Calculated properties

the reaction AlH(CH3)2* → Al(CH3)2* + H* on Al-terminated γ-TiAl(110) precovered with 17.5 F per nm², 1.37 nm² cell | harmonic transition-state theory on r²SCAN+rVV10//rev-vdW-DF2 (remark: the same calculation in rev-vdW-DF2 missed its lab check on clean surfaces' barriers; the surface itself rearranges; the layer has a lower arrangement that the search missed; the barrier may be too high, as the path starts above the reactants' lowest state; the layer rearranges into a higher form than its reference, and a lower one may exist; the search may have missed a lower arrangement of the layer; may include a further rebuilding of the surface; the slab's lower magnetic state isn't used) | log10(k_rev/s⁻¹) at 300 °C, per site at unit coverages -4.9
gas-phase protolysis Co(tmeda)Cl2 + HN(CH3)2 → Co(N(CH3)2)(tmeda)Cl + HCl, tmeda: tetramethylethylenediamine | collision-limit rate theory on ωB97M-V//ωB97X-D3(BJ) (remark: this method missed its lab check on rates; no saddle was found, and the real rate may be far lower) | upper limit to log10 of the reaction efficiency k/k_coll at 100 °C (high-pressure limit) -19.9 | upper limit to log10 of the reaction efficiency k/k_coll at 200 °C (high-pressure limit) -16.0 | upper limit to log10 of the reaction efficiency k/k_coll at 300 °C (high-pressure limit) -13.4 | upper limit to log10 of the reaction efficiency k/k_coll at 400 °C (high-pressure limit) -11.6
amorphous GaZnO_x (Ga/Zn = 1/5), Zn atom (bonded to 4 O at 1.96 to 2.05 Å), undefected host, quenched structure no. 5 | r²SCAN with semicore states (remark: such values missed their lab check; a learned potential made the glass) | ⁶⁷Zn quadrupolar coupling constant C_Q 20.4 MHz
initially unpassivated rhodium (100) surface with fluorine adsorbed to an areal density of 10.5 atoms/nm², removal of one surface atom as Rh(g), periodic surface cell, 1.15 nm² in area | rev-vdW-DF2//r²SCAN+rVV10 (remark: not checked against measurements; an upper bound) | energy cost of removal at the easiest site found, with any ligands abstracted from the surface 6.34 eV
bare β-Si3N4(0001), C atom (bonded to 3 H and Si; one of 3 alike) of intact adsorbed SiMe4, coverage 0.67 per nm² | PBEsol ΔSCF on r²SCAN+rVV10 geometries (remark: its lab check passed, but had no case like this; the surface is metastable, as it has a lower form; at best metastable, as a reacted form is lower) | C 1s core-level binding energy (CLBE, from the surface's pre-adsorption vacuum level, aligned to one measured peak) 290.21 eV
tantalum mononitride (TaN) (space group P-6m2, hexagonal), substitutional rhodium on the nitrogen site, chemical potentials bounded by the elemental phases or spontaneous vacancy formation, competing compounds not considered | PBEsol on r²SCAN geometries (remark: not checked against measurements) | solution energy of Rh under Ta-rich conditions, relative to bulk Rh 7.00 eV | solution energy of Rh under N-rich conditions, relative to bulk Rh 9.67 eV
beta-gallium(III) oxide, substitutional calcium on the gallium site neighboring substitutional beryllium on the gallium site, q = 0, 4-fold and 6-fold coordinated Ga sites, host Ga–O bond lengths 1.84–1.87 Å and 1.94–2.08 Å, respectively | r2SCAN | atoms-in-molecules (AIM) charge of one gallium atom 4.3 Å from the defect's center 1.95 e | atoms-in-molecules (AIM) charge of one oxygen atom 4.7 Å from the defect's center -1.30 e
baddeleyite-type hafnia, substitutional zirconium on the hafnium site neighboring substitutional lanthanum on the hafnium site, total magnetic moment 3 μB for q = +2 and 2 μB for q = +1 | DD-r²SCAN (remark: the host itself traps this carrier about as well) | (2+/+) level relative to the valence band maximum 0.72 eV | (2+/+) level's depth below the conduction band minimum 5.86 eV
amorphous Ga-Zn oxide (Ga:Zn = 1:2), O atom (bonded to 2 Ga and 1 Zn; 3.29 Å from the defect) at an O vacancy (charge +2; the missing O was bonded to 1 Ga and 3 Zn; nearest metals Zn at 2.3 Å, Zn at 2.8 Å, Zn at 3.3 Å, Zn at 3.3 Å and Zn at 3.6 Å) | r2SCAN (remark: such values missed their lab check; a learned potential made the glass; includes a lasting rearrangement of the glass) | nuclear quadrupole coupling constant C_Q of ¹⁷O 4.30 MHz | quadrupolar asymmetry parameter η_Q 0.82
diffusion of cobalt along the Σ5 (310)[001] symmetrical tilt grain boundary in body-centered cubic niobium | r2SCAN (remark: this method missed its lab check; metastable, as the host can rebuild around the defect) | energy barrier for Co interstitial or interstitialcy migration along [001] 0.05 eV | energy barrier for Co interstitial or interstitialcy migration along [1-30] 0.05 eV
amorphous InGaO_x (In/Ga = 2/1), O atom (bonded to 4 In; 3.28 Å from the defect) at interstitial H (charge -1; as H on metal; nearest metals In at 1.8 Å, In at 2.0 Å, Ga at 2.4 Å, Ga at 3.3 Å and Ga at 3.6 Å) | r2SCAN (remark: such values missed their lab check; a learned potential made the glass; usually not the lowest form at this charge) | nuclear quadrupole coupling constant C_Q of ¹⁷O 3.37 MHz | quadrupolar asymmetry parameter η_Q 0.20
amorphous InGaO_x (In/Ga = 1/5), O atom (bonded to 3 Ga; 2.45 Å from the defect) at interstitial H (charge -1; as H on metal; nearest metals Ga at 1.6 Å, Ga at 1.9 Å, Ga at 2.6 Å, Ga at 2.9 Å and Ga at 3.0 Å) | LAK on r²SCAN geometries (remark: such values missed their lab check; a learned potential made the glass; usually not the lowest form at this charge) | nuclear quadrupole coupling constant C_Q of ¹⁷O 5.93 MHz
Ni(111) (clean surface), ordered monolayer of the carboxylic acid C11H5F17O2 (R-COOH → RCOO* + ½ H2, R = 1H,1H,2H,2H-perfluorodecyl), 2.75 × 10¹⁴ molecules/cm², 1 per cell | r²SCAN+rVV10 on rev-vdW-DF2 geometries (remark: not checked against measurements) | reaction energy per molecule relative to the uncoated surface and gas-phase molecules (negative = favorable) -1.79 eV | substrate work function before coating 5.01 eV
aluminum nitride (AlN), substitutional carbon on the nitrogen site neighboring substitutional boron on the aluminum site, charge 0, spin 1/2, about C1 symmetry, nucleus: N with 4 Al at 1.87 to 1.90 Å, 3.04 Å from the atom with the most spin | DD-PBE0 on HSE06 geometries | isotropic part of the nitrogen-14 hyperfine tensor 6.55 MHz | ¹⁴N anisotropic hyperfine constant b (A∥ = a + 2b) 2.79 MHz | ¹⁴N NQCC 0.36 MHz | Voronoi atomic spin population ρ 0.050 electrons
ZnO (P63mc) with Ge on 6.25% of the Zn sites (2.6×10²¹ cm⁻³), periodic array of neutral dopants, at the undoped r2SCAN lattice, site symmetry m | r2SCAN (remark: not checked against measurements) | mean bond distance between the germanium atom and its first neighbours 2.152 Å | shortest Ge nearest-neighbor distance 1.850 Å | maximum nearest-neighbor (NN) distance d_max of Ge 2.985 Å | Ge off-center displacement 0.35 Å | mean NN distance d_NN of the replaced atom (undoped host) 1.973 Å | mean Δa/a_0 (free cell) -0.021 %
amorphous InZnO_x (In/Zn = 1/3), Zn atom (neighbours O at 1.96, 2.05 and 2.08 Å; H at 1.75 Å; nearest metal Zn at 2.86 Å; 1.75 Å from the defect) at an O vacancy holding two H (charge 0; as two H on metals; the missing O was bonded to 3 In and 1 Zn; nearest metals In at 1.7 Å, Zn at 2.3 Å, In at 2.4 Å, In at 2.7 Å and In at 3.6 Å) | LAK on r²SCAN geometries (remark: such values missed their lab check; a learned potential made the glass) | ⁶⁷Zn quadrupolar coupling constant C_Q -21.5 MHz | quadrupolar asymmetry parameter η_Q 0.27
first transition state in the aqueous cleavage of the Si-N bond of SiF2-NH in the ring SiF2NH(SiH2NH) (a cluster model of silicon nitride) by water (helped by H3PO4), 3 further explicit waters, etchant at 1 mol/L, associative path; at this point: Si-O forms | ωB97M-V/SMD//B3LYP-D4 | Si-N Wiberg bond order (bond to the leaving group) 0.75 | central Si atomic charge (IAO) 1.90 e | charge of the departing N atom in the intrinsic atomic orbital basis -1.21 e | Si-O WBO (bond being formed) 0.19
amorphous InGaO_x (In/Ga = 1/2), In atom (bonded to 6 O; to 5 O without the defect; 2.96 Å from the defect) at interstitial H (charge -1; as a hydroxyl; nearest metals In at 2.5 Å, In at 2.5 Å, Ga at 2.5 Å, Ga at 2.6 Å and In at 2.6 Å) | HSE06 on r²SCAN geometries (remark: such values missed their lab check, which had only other elements; a learned potential made the glass; metals trap two of the electrons, and in HSE06 such forms are almost never as stable as charge +1) | ¹¹⁵In nuclear quadrupole coupling constant (C_Q) -241 MHz
amorphous mixed oxide of indium, gallium and zinc in the atomic proportions 1:2:1, O atom (bonded to 2 Ga and 1 Zn at 1.82 to 1.97 Å), undefected host, quenched structure no. 6 | r²SCAN with semicore states (remark: such values missed their lab check; a learned potential made the glass) | nuclear quadrupole coupling constant C_Q of ¹⁷O -4.15 MHz
SiO2 on the polar faces of 4H-SiC, Si atom (bonded to 3 C at 1.86 to 1.88 Å and 1 S at 2.27 Å; bonded to the added S; 0.8 Å into the 4H-SiC from the interface at the Si face (0001) of 4H-SiC) at a Si dangling bond (backed by three C) with added SH (charge +1; spin moment 1 μB; 0.7 Å into the amorphous SiO2 from the interface at the Si face (0001) of 4H-SiC) in a stack | HSE06 (remark: one small model of the interface) | ground-state intrinsic atomic orbital (IAO) charge on the silicon atom 1.00 e
amorphous mixed oxide of indium, gallium and zinc in the atomic proportions 3:2:1, O atom (neighbours Ga at 1.81 Å (which has 4 O), Zn at 2.06 Å (5 O), In at 2.23 Å (6 O), In at 2.31 Å (6 O); 2.72 Å from the defect) at an O vacancy (charge +2; the missing O was bonded to 1 In, 2 Ga and 1 Zn; nearest metals Zn at 2.4 Å, Ga at 2.5 Å, In at 2.8 Å, Ga at 2.9 Å and Ga at 3.5 Å), broadened by 1 eV, energy scale aligned to the experimental peak of ZnO | r²SCAN with a full core hole (remark: such values missed their lab check; a learned potential made the glass) | rising-edge energy at 0.25 Mb in the O K-edge absorption spectrum 532.22 eV | centroid energy of the O K-edge absorption spectrum between 528 and 548 eV 538.39 eV | O K-edge XANES peak energy (peak 1 of 3) 534.1 eV | position of the 2nd of 3 oxygen K-edge absorption peaks 537.5 eV | O K-edge absorption peak energy (3rd of 3 peaks) 542.3 eV
elementary step H2(ads) + Cl(ads) → HCl(ads) + H(ads) on Al/Rh-terminated RhAl(110) at a precoverage of 6.9 Cl nm⁻², slab area 1.01 × 10⁻¹⁴ cm² per cell | harmonic transition-state theory on rev-vdW-DF2 (remark: this method missed its lab check on clean surfaces' barriers) | log10 of the site-normalized forward rate constant in s⁻¹ at unit coverages, 200 °C 2.9 | log10 of the site-normalized forward rate constant in s⁻¹ at unit coverages, 300 °C 4.7 | log10 of the site-normalized forward rate constant in s⁻¹ at unit coverages, 400 °C 5.9
O2 molecule at an interstitial site in amorphous InGaZnO with an In:Ga:Zn ratio of 1:1:2, relative to O2 gas with E_F at the conduction band minimum, for a void-adjacent site whose q = 0 configuration is triplet O2 with neither O metal-bound | HSE06 (relaxed in HSE06) (remark: a learned potential made the glass; not checked against measurements, and a related check on crystals missed; without dispersion; one site in one model; includes a lasting rearrangement of the glass) | defect formation energy, q = -1 0.49 eV | defect formation energy, q = -2 -0.06 eV
LiNbO3-type lithium tantalate, substitutional platinum on the tantalum site | HSE06 | d_NN(Pt–O) at q = 0 1.92 Å | off-centre displacement of the Pt atom at charge 0 0.09 Å | d_NN(Pt–O) at q = -1 1.99 Å | off-centre displacement of the Pt atom at charge -1 0.11 Å | d_NN(Pt–O) at q = -2 2.01 Å | off-centre displacement of the Pt atom at charge -2 0.10 Å
HZO (HfZrO4) (space group Pc, monoclinic), substitutional tungsten on the hafnium site neighboring substitutional silicon on the hafnium site, polar orthorhombic phase, Hf and Zr in alternate (001) planes, charge +1, spin 1/2, about C1 symmetry, nucleus: O with 1 W at 2.04 Å, 2 Zr at 2.17 to 2.26 Å and 1 Hf at 2.30 Å, 2.04 Å from the atom with the most spin | HSE06 | a_iso(¹⁷O) 0.36 MHz | axial component of the ¹⁷O hyperfine tensor, (A∥ − A_iso)/2 -5.48 MHz | e²qQ/h for ¹⁷O -2.01 MHz | electric field gradient asymmetry parameter 0.63 | Voronoi atomic spin population ρ 0.042 electrons | l = 1 component of the spin population in the atom's PAW sphere 0.013 electrons
bare TiN(100), Si atom (bonded to 2 H, and to N of the surface) of intact adsorbed SiH2, coverage 0.86 per nm² | r²SCAN on r²SCAN+rVV10 geometries | atoms-in-molecules (AIM) charge on Si in the ground state 1.45 e | QTAIM charge of Si in the presence of the core hole, including the hole's charge 0.94 e | increase in the adsorbate's Bader electron population with the core hole (an overestimate of the charge transfer) 0.91
non-crystalline InGaZnO4 formed by cooling at 3 kelvin per picosecond, O atom (bonded to 1 In, 1 Ga and 1 Zn; 3.27 Å from the defect) at an O vacancy holding one H (charge +1; as H on metal; the missing O was bonded to 1 In, 1 Ga and 1 Zn; nearest metals Zn at 1.8 Å, In at 2.0 Å, Ga at 2.5 Å, Ga at 3.3 Å and In at 3.7 Å) | HSE06 on r²SCAN geometries (remark: such values missed their lab check; a learned potential made the glass) | nuclear quadrupole coupling constant C_Q of ¹⁷O 5.47 MHz
the gas-phase silylation MgCp2 + SiH4 → Mg(SiH3)Cp + CpH | PBE0-D3(BJ)//ωB97X-D3(BJ) (remark: not checked against measurements) | enthalpy barrier at 298 K with respect to the free reactants on the singlet potential energy surface 128.5 kJ mol⁻¹
SiO2 on Si(111) (model 2), Si dangling bond (backed by three O) (charge 0; spin moment 1 μB; 1.2 Å into the amorphous SiO2 from the interface; nearest its centre are Si at 0.0 Å, O at 1.6 Å and O at 1.6 Å) in a stack | PBEsol on HSE06 geometries (remark: atoms' shifts narrowly missed their lab check; one small model of the interface) | defect-induced initial-state ΔE_B(O 1s) for one atom at a distance of 3.8 Å from the defect center 0.01 eV | mean initial-state Si 2p core-electron binding energy shift (ΔCEBE) induced by the defect on 2 atoms lying 3.9 Å from its centre 0.01 eV | defect-induced initial-state ΔE_B(O 1s) for one atom at a distance of 3.9 Å from the defect center 0.01 eV
GaN(0001) with Cl:Ga(top) = 3:4, ligand transfer Cl* + Zn(C2H5)2 → C2H5* + ZnCl(C2H5), which hands C2H5 to a top Ga atom (originally bonded to 3 N and 2 Cl), periodic surface cell, 1.05 nm² in area | HSE06-D3(BJ)//r²SCAN+rVV10 (remark: not checked against measurements; other bonds change too; the polar slab has an unscreened field) | reaction energy from the separated reactants to the separated products -0.41 eV | energy of the desorbed gaseous product relative to its adsorbed state 0.48 eV
Mo(111) with subsurface interstitial F, least strongly bound atom of the F adlayer (5.8 nm⁻², 3 per cell), lowest-energy site at a depth of 2.15 to 4.3 Å, other adatoms remaining on the surface | rev-vdW-DF2 | max. host atom displacement (combined effect of all F in the cell) 0.45 Å | host-lattice strain energy per cell due to all F atoms 2.29 eV
amorphous mixed oxide of indium, gallium and zinc in the atomic proportions 1:4:1, O atom (bonded to 1 In and 2 Ga at 1.86 to 2.19 Å), undefected host, quenched structure no. 7 | LAK on r²SCAN geometries (remark: such values missed their lab check; a learned potential made the glass) | nuclear quadrupole coupling constant C_Q of ¹⁷O -2.55 MHz